crystal	symmetry	functional	result	experiment
ordered Rb0.5Li0.5O4Br	No. 160	PBE+D3(BJ)	density 2.328 g/cm^3; nearest-neighbor distance averaged over all atoms 1.774 Å; length of lattice vector a 5.994 Å; unit-cell edge length c 26.15 Å; average distance from the Li site to its 3 nearest neighbors 1.941 Å	-
beta-SnSe	Cmcm	rev-vdW-DF2	density 6.117 g/cm^3; nearest-neighbor distance averaged over all atoms 2.742 Å; length of lattice vector a 4.261 Å; b lattice parameter 11.78 Å; unit-cell edge length c 4.278 Å; average distance from the Sn site to its 5 nearest neighbors 2.968 Å	SnSe (Pnma): density = 6.179 g/cm³
Li2PbGeS4	C2/m	DFT (PBE)	density 4.194 g/cm^3; nearest-neighbor distance averaged over all atoms 2.489 Å; length of lattice vector a 12.52 Å; b lattice parameter 3.701 Å; unit-cell edge length c 7.254 Å; conventional unit cell angle β 96.45 degrees	Li2PbGeS4 (tetragonal, I-42m): density = 4.244 g/cm³ (173 K, calculated from X-ray cell)
AlPtTa6	No. 115	DFT (PBEsol)	density 16.00 g/cm^3; nearest-neighbor distance averaged over all atoms 2.634 Å; length of lattice vector a 5.133 Å; unit-cell edge length c 10.30 Å; average distance from the Ta site to its 14 nearest neighbors 2.987 Å	-